First-principles data

- NiO$_{3}$Sc (Pnma), opposite spins on successive (010) layers: r2SCAN net magnetic moment μ 0.00 μB per atom
- ClCr$_{2}$ISe$_{2}$ (Pmm2): optB88-vdW net magnetic moment μ 1.00 μB per atom
- CuMnRbTe$_{2}$ (I$\bar{4}$m2), [001] axis strained uniaxially by -1.2%: SCAN+rVV10 net magnetic moment μ 1.00 μB per atom
- BFe$_{2}$Pd (Cmcm): GAM net magnetic moment μ 1.30 μB per atom
- GaGdO$_{3}$ (Cmcm): PBEsol net magnetic moment μ 1.40 μB per atom
- Co$_{2}$FeZn (Fm$\bar{3}$m): SCAN net magnetic moment μ 1.39 μB per atom
- Co$_{2}$MnPt (P4/mmm): rMS-RPBEl net magnetic moment μ 1.74 μB per atom
- CuGd$_{2}$O$_{4}$ (I4/mmm), [100] axis strained uniaxially by -0.8%: HSE06 net magnetic moment μ 1.99 μB per atom